{"compound": "α-cristobalite SiO2(101) surface with 4.9 single silanols/nm²", "system": "etch step (*O)3SiBr + HCl(g) → (*O)2SiBrCl + *OH (HCl breaking the Si-O back bond), 1.63 nm² cell", "method": "HSE06-D3(BJ)//r²SCAN+rVV10 with a ωB97M-V cluster correction", "remark": "r2SCAN+rVV10 missed its lab check on barriers", "activation barrier (from the adsorbed state) [eV]": 1.76, "transition-state energy (relative to the separated reactants) [eV]": 1.42, "reverse barrier [eV]": 0.45}
{"compound": "Si(110) with a single hydrogen atom chemisorbed on each first-layer silicon atom", "system": "etch step H2O2(g) → H2O (near the surface, with no covalent bond to it) + O (on the site's own Si and its neighbour Si), with the surface's Si-Si parted (the first reaction of H2O2 near the Si-Si back bond of (*Si)(*SiH)2Si(OH)), 1.25 nm² cell", "method": "RPBE//r²SCAN+rVV10", "remark": "r2SCAN+rVV10 missed its lab check on barriers; another bond may react more easily", "activation barrier (from the adsorbed state) [eV]": 0.76, "transition-state energy (relative to the separated reactants) [eV]": 0.73, "reverse barrier [eV]": 5.06}